First-principles data

crystal	symmetry	functional	result
MgVNi2	P4/mmm	r2SCAN	3d-projected local density of states at the Fermi level per eV per vanadium atom 1.03; 3d-projected local density of states at the Fermi level per eV per nickel atom 0.49
cubic La$_3$Tl	Pm$\bar{3}$m	r2SCAN	5d-projected local density of states at the Fermi level per eV per lanthanum atom 1.12; 4f-projected local density of states at the Fermi level per eV per lanthanum atom 0.12; 6s-projected local density of states at the Fermi level per eV per thallium atom 0.006; 6p-projected local density of states at the Fermi level per eV per thallium atom 0.54
rhombohedral CuGaSn	R$\bar{3}$m	r2SCAN	3d-projected local density of states at the Fermi level per eV per copper atom 0.10; 4s-projected local density of states at the Fermi level per eV per gallium atom 0.10; 4p-projected local density of states at the Fermi level per eV per gallium atom 0.27; 5s-projected local density of states at the Fermi level per eV per tin atom 0.095; 5p-projected local density of states at the Fermi level per eV per tin atom 0.35
tetragonal Sr$_2$MgAg$_3$Ge$_4$	P$\bar{4}$m2	r2SCAN	4d-projected local density of states at the Fermi level per eV per strontium atom 0.27; 4d-projected local density of states at the Fermi level per eV per silver atom 0.099; 4s-projected local density of states at the Fermi level per eV per germanium atom 0.043; 4p-projected local density of states at the Fermi level per eV per germanium atom 0.60
L21 Rh$_2$MnAl	-	r2SCAN	4d-projected local density of states at the Fermi level per eV per rhodium atom 0.64; 3d-projected local density of states at the Fermi level per eV per manganese atom 0.29; 3p-projected local density of states at the Fermi level per eV per aluminum atom 0.14
tetragonal BaAgZnGa$_2$	I$\bar{4}$m2	r2SCAN	5d-projected local density of states at the Fermi level per eV per barium atom 0.77; 4d-projected local density of states at the Fermi level per eV per silver atom 0.069; 3d-projected local density of states at the Fermi level per eV per zinc atom 0.011; 4s-projected local density of states at the Fermi level per eV per gallium atom 0.054; 4p-projected local density of states at the Fermi level per eV per gallium atom 0.72
orthorhombic La$_2$Co$_3$Sn$_5$	Ibam	r2SCAN	5d-projected local density of states at the Fermi level per eV per lanthanum atom 0.46; 4f-projected local density of states at the Fermi level per eV per lanthanum atom 0.093; 3d-projected local density of states at the Fermi level per eV per cobalt atom 0.89; 5s-projected local density of states at the Fermi level per eV per tin atom 0.028; 5p-projected local density of states at the Fermi level per eV per tin atom 0.23
tetragonal Zr$_3$VFe$_4$	P4/mmm	r2SCAN	4d-projected local density of states at the Fermi level per eV per zirconium atom 0.41; 3d-projected local density of states at the Fermi level per eV per vanadium atom 0.51; 3d-projected local density of states at the Fermi level per eV per iron atom 0.70
YAuSi	P-6m2	r2SCAN	4d-projected local density of states at the Fermi level per eV per yttrium atom 0.80; 5d-projected local density of states at the Fermi level per eV per gold atom 0.10; 3p-projected local density of states at the Fermi level per eV per silicon atom 0.35
orthorhombic Mg$_2$Pd$_6$P	Immm	r2SCAN	4d-projected local density of states at the Fermi level per eV per palladium atom 0.33; 3p-projected local density of states at the Fermi level per eV per phosphorus atom 0.66
tetragonal LaTiSn	P4/nmm	r2SCAN	5d-projected local density of states at the Fermi level per eV per lanthanum atom 0.55; 4f-projected local density of states at the Fermi level per eV per lanthanum atom 0.040; 3d-projected local density of states at the Fermi level per eV per titanium atom 0.94; 5s-projected local density of states at the Fermi level per eV per tin atom 0.010; 5p-projected local density of states at the Fermi level per eV per tin atom 0.14
monoclinic Y$_2$Mg$_3$Pd$_2$	C2/m	r2SCAN	4d-projected local density of states at the Fermi level per eV per yttrium atom 0.94; 4d-projected local density of states at the Fermi level per eV per palladium atom 0.11
cubic Ti$_3$SnB	Pm$\bar{3}$m	r2SCAN	3d-projected local density of states at the Fermi level per eV per titanium atom 1.00; 5s-projected local density of states at the Fermi level per eV per tin atom 0.00; 5p-projected local density of states at the Fermi level per eV per tin atom 0.018; 2p-projected local density of states at the Fermi level per eV per boron atom 0.032
orthorhombic VCr$_2$Ru$_5$	Fmm2	r2SCAN	3d-projected local density of states at the Fermi level per eV per vanadium atom 0.95; 3d-projected local density of states at the Fermi level per eV per chromium atom 0.70; 4d-projected local density of states at the Fermi level per eV per ruthenium atom 0.86
monoclinic Sr$_4$YTi$_5$O$_{15}$	C2/m	r²SCAN+U	4d-projected local density of states at the Fermi level per eV per strontium atom 0.023; 4d-projected local density of states at the Fermi level per eV per yttrium atom 0.052; 3d-projected local density of states at the Fermi level per eV per titanium atom 0.70; 2p-projected local density of states at the Fermi level per eV per oxygen atom 0.013
orthorhombic NbVFe	Amm2	r2SCAN	4d-projected local density of states at the Fermi level per eV per niobium atom 0.68; 3d-projected local density of states at the Fermi level per eV per vanadium atom 0.62; 3d-projected local density of states at the Fermi level per eV per iron atom 0.48
cubic Ti$_4$As$_3$	I$\bar{4}$3d	r2SCAN	3d-projected local density of states at the Fermi level per eV per titanium atom 1.28; 4s-projected local density of states at the Fermi level per eV per arsenic atom 0.011; 4p-projected local density of states at the Fermi level per eV per arsenic atom 0.13
orthorhombic LaY$_2$Te$_4$	Cmcm	r²SCAN+rVV10	5d-projected local density of states at the Fermi level per eV per lanthanum atom 0.54; 4f-projected local density of states at the Fermi level per eV per lanthanum atom 0.31; 4d-projected local density of states at the Fermi level per eV per yttrium atom 0.77; 5s-projected local density of states at the Fermi level per eV per tellurium atom 0.004; 5p-projected local density of states at the Fermi level per eV per tellurium atom 0.052
trigonal Zr$_4$Sn$_2$CN	P$\bar{3}$m1	r2SCAN	4d-projected local density of states at the Fermi level per eV per zirconium atom 0.51; 5s-projected local density of states at the Fermi level per eV per tin atom 0.027; 5p-projected local density of states at the Fermi level per eV per tin atom 0.23; 2p-projected local density of states at the Fermi level per eV per carbon atom 0.055; 2p-projected local density of states at the Fermi level per eV per nitrogen atom 0.078
monoclinic Y$_6$SnBi$_2$Te$_3$	C2/m	r²SCAN+rVV10	4d-projected local density of states at the Fermi level per eV per yttrium atom 0.50; 5s-projected local density of states at the Fermi level per eV per tin atom 0.003; 5p-projected local density of states at the Fermi level per eV per tin atom 0.096; 6s-projected local density of states at the Fermi level per eV per bismuth atom 0.003; 6p-projected local density of states at the Fermi level per eV per bismuth atom 0.084; 5s-projected local density of states at the Fermi level per eV per tellurium atom 0.004
orthorhombic Ca$_3$Ag$_{11}$	Immm	r2SCAN	3d-projected local density of states at the Fermi level per eV per calcium atom 0.34; 4d-projected local density of states at the Fermi level per eV per silver atom 0.032
monoclinic Zr$_2$IrGe	P2$_1$/m	r2SCAN	4d-projected local density of states at the Fermi level per eV per zirconium atom 1.06; 5d-projected local density of states at the Fermi level per eV per iridium atom 0.39; 4s-projected local density of states at the Fermi level per eV per germanium atom 0.018; 4p-projected local density of states at the Fermi level per eV per germanium atom 0.34
hexagonal BaAg$_6$Al$_4$	P$\bar{6}$m2	r2SCAN	5d-projected local density of states at the Fermi level per eV per barium atom 0.92; 4d-projected local density of states at the Fermi level per eV per silver atom 0.075; 3p-projected local density of states at the Fermi level per eV per aluminum atom 0.57
tetragonal Lu$_4$CoB$_{13}$	P4/mnc	r2SCAN	5d-projected local density of states at the Fermi level per eV per lutetium atom 0.29; 4f-projected local density of states at the Fermi level per eV per lutetium atom 0.010; 3d-projected local density of states at the Fermi level per eV per cobalt atom 0.99; 2p-projected local density of states at the Fermi level per eV per boron atom 0.13